With ωB97M-V//ωB97X-D3(BJ), we obtain for the gas-phase dissociative ionization e⁻ + As(SMe)3 → As(SMe)2⁺ + SMe + 2 e⁻ (remark: not checked against measurements) a 0 K thermochemical limit for the reaction of 9.24 eV. Calculations on an O atom (bonded to 2 Si at 1.62 Å with an angle of 147°; 3.4 Å from the defect's centre; 2.5 Å into the amorphous SiO2 from the Si0.75Ge0.25/SiO2 interface at the channel's upper face) at a Si dangling bond (backed by one Ge, one O and one Si) with added CH3 (charge 0; 0.2 Å into the amorphous SiO2 from the Si0.75Ge0.25/SiO2 interface at the channel's upper face) in a stack of Si0.75Ge0.25(001) channel strained to Si with HfO2/SiO2 as gate dielectric with r2SCAN ΔSCF on HSE06 geometries (remark: atoms' shifts narrowly missed their lab check; one small model of the interface; the alloy is an ordered stand-in) yield a ΔE_B(O 1s) relative to the same atom in the defect-free system of 0.00 eV. Calculations on the oxidative addition reaction Ir(CH2CHCH2)(CO)3 + SiH2Cl2 → IrH(CH2CHCH2)(SiHCl2)(CO)3 in the gas phase with ωB97M-V//ωB97X-D3(BJ) (remark: this method missed its lab check on transition metals' reaction enthalpies) yield a reaction enthalpy ΔH_r (298 K) of -69.9 kJ mol⁻¹, a Gibbs free energy of reaction at 100 °C and 1 bar of -7.0 kJ mol⁻¹, a Gibbs free energy of reaction at 200 °C and 1 bar of 10.7 kJ mol⁻¹, a Gibbs free energy of reaction at 300 °C and 1 bar of 28.4 kJ mol⁻¹ and a Gibbs free energy of reaction at 400 °C and 1 bar of 46.0 kJ mol⁻¹. Calculations on an N atom (in C4H13N2Si; bonded to 2 C and Si) of the adsorbed product of the step N-SiH2(NEt2)* + NH2 → N-SiH(NH2)(NEt2)* + H (earlier: SiH2(NEt2)2 binds at N-H and loses NEt2 as HNEt2) on (0001) surface of β-Si3N4 with NH2 and NH coverages of 6.0 and 6.0 nm⁻² (at a coverage of 0.67/nm²) with r2SCAN on r2SCAN+rVV10 geometries (remark: the product may have lower forms) yield a ground-state q_Bader(N) of -1.55 e, a Bader charge on N in the core-hole state, including the charge of the hole of -1.34 e and an adsorbate Bader electron gain in the core-hole state (overstates charge transfer) of 0.11. Calculations on gaseous NiF(iPr-amd) (name: (N,N'-diisopropylacetamidinato)fluoronickel) with G0W0@ωB97X-D3(BJ)//ωB97X-D3(BJ) (remark: not checked against measurements) yield a binding energy of occupied level 37 counted down from the HOMO, degenerate levels counted once of 16.6 eV, a binding energy of occupied level 38 counted down from the HOMO, degenerate levels counted once of 17.0 eV, a binding energy of occupied level 39 counted down from the HOMO, degenerate levels counted once of 17.1 eV, a binding energy of occupied level 40 counted down from the HOMO, degenerate levels counted once of 17.7 eV, a binding energy of occupied level 41 counted down from the HOMO, degenerate levels counted once of 19.0 eV and a binding energy of occupied level 42 counted down from the HOMO, degenerate levels counted once of 20.4 eV. Calculations on gaseous Ni(OH)(hfac) (name: (hexafluoroacetylacetonato)(hydroxo)nickel) with ωB97X-D3(BJ) yield a Ni Hirshfeld charge of 0.47 e, a Hirshfeld charge on the OH ligand of -0.22 e, a q_Hirshfeld(hfac) of -0.25 e, an unpaired spin population on nickel from Hirshfeld analysis of 1.64, a Hirshfeld spin population of the OH ligand of 0.24 and a hfac ligand Hirshfeld spin population of 0.12. With HSE06 ΔSCF on r2SCAN+rVV10 geometries, we obtain for a C atom (in C8H17CoN2; bonded to 2 N and C) of the adsorbed product of the step O-H* + Co(iPr-amd)2 → O-Co(iPr-amd)* + HiPr-amd (iPr-amd = N,N'-diisopropylacetamidinato) on α-cristobalite SiO2 (101) with silanol number α_OH = 4.9 nm⁻² (single silanols) (at a coverage of 0.61/nm²) (remark: its lab check passed, but had no case like this; the product may have lower forms; less sure, as electrons probably drifted into a level that the hole pulls down) a C 1s binding energy (referenced to the vacuum level of the adsorbate-free surface, calibrated to one measured line) of 292.23 eV. Calculations on gaseous NbCl4(NEtMe) (name: tetrachloro(ethylmethylamido)niobium) with ωB97X-D3(BJ) yield an E_ZPE of 3.187 eV. Calculations on the gas-phase dissociative ionization e⁻ + ScPhCl2 → ScCl2⁺ + Ph + 2 e⁻ with r2SCAN-D4//ωB97X-D3(BJ) (remark: not checked against measurements) yield a 0 K thermochemical limit for the reaction of 10.32 eV. With DFT (r2SCAN), we obtain for an O atom (bonded to 2 In and 1 Ga; 3.85 Å from the defect) at an O vacancy holding two H (charge 0; as two H on metals; the missing O was bonded to 1 In and 2 Ga; nearest metals Ga at 2.0 Å, Ga at 2.2 Å, In at 2.3 Å, Ga at 2.8 Å and Ga at 3.5 Å) in amorphous In-Ga oxide (In:Ga = 1:2) (remark: such values missed their lab check; a learned potential made the glass) an electric quadrupole coupling constant C_Q of the O-17 nucleus of 5.66 MHz and an electric-field-gradient (EFG) asymmetry η of 0.30. With hybrid DFT (HSE06), we obtain for a substitutional W impurity at the In site (W(In)) in ZB InP (global-minimum configuration found for each charge state) an E_f(strained) − E_f(unstrained) for q = +1 at E_F = E_VBM, hydrostatic ΔV/V_0 = -1.5% of -48 meV, an E_f(strained) − E_f(unstrained) for q = +1 at E_F = E_VBM, hydrostatic ΔV/V_0 = +1.5% of 47 meV, a change in defect formation energy at -2% biaxial strain in the (001) plane for charge state +1, with the Fermi level at the VBM of 8 meV, a change in defect formation energy at +2% biaxial strain in the (001) plane for charge state +1, with the Fermi level at the VBM of 181 meV, a formation energy relative to the unstrained crystal at -1% strain under [110] uniaxial stress, charge +1, Fermi energy at the valence band edge of 36 meV and a formation energy relative to the unstrained crystal at +1% strain under [110] uniaxial stress, charge +1, Fermi energy at the valence band edge of 46 meV. With DFT (r2SCAN), we obtain for an In atom (bonded to 6 O; 3.92 Å from the defect) at interstitial H (charge -1; as H on metal; nearest metals In at 1.8 Å, In at 2.1 Å, In at 2.8 Å, In at 3.1 Å and In at 3.2 Å) in amorphous In-Zn oxide (In:Zn = 5:1) (remark: such values missed their lab check, which had only other elements; a learned potential made the glass; usually not the lowest form at this charge; the sign means little, as η is near 1) a ¹¹⁵In quadrupole coupling C_Q (eQV_zz/h) of -206 MHz and an electric-field-gradient (EFG) asymmetry η of 0.97. Calculations on HCOOH adsorbed on Mo(110) precovered with 2.9 (CH3)3CN per nm² (1.75 nm² cell) with rev-vdW-DF2 (remark: this method missed its lab check on clean surfaces) yield an adsorption energy (negative values indicate binding) of -1.28 eV. With RPBE, we obtain for a single Co adatom on Rh(111) with a quarter monolayer of C (remark: not checked against measurements; the added element's arrangement is assumed) a minimum activation energy for surface diffusion by hopping of 1.455 eV. With HSE06 (partly with r2SCAN force constants) + T-matrix and Boltzmann transport, we obtain for a substitutional Au impurity at the Hf site (Au(Hf)) in monoclinic HfO2 (space group P21/c) (charge state -3, off-site Au (interstitial–vacancy-like), free-carrier scattering neglected, defect concentration 1×10²⁰ cm⁻³, directionally averaged) (remark: the same calculation in r2SCAN missed its lab check on dopants that give free carriers; the defect's scattering is probably a little low; the host's anharmonic force constants fit less well than usual) a relative decrease in lattice thermal conductivity κ_L at 300 K of 37 % and a thermal resistivity increment ΔW (300 K) of 45 m K/kW. Calculations on WO2Cl2 on the Si-terminated tetragonal WSi2(112) surface at an initial I coverage of 5.6 atoms/nm² (cell cross-section 1.24 nm^2) with rev-vdW-DF2 (remark: the surface itself rearranges; the layer rearranges into a lower form than its reference; an adsorbed state may be short-lived; may include a further rebuilding of the surface) yield a maximum W–O bond distance in the adsorbate of 2.11 Å.